When Sc$_2$AlN$_3$ [Immm] (at 10 GPa) is calculated with mTASK, the calculated band gap E$_g$ is 1.38 eV.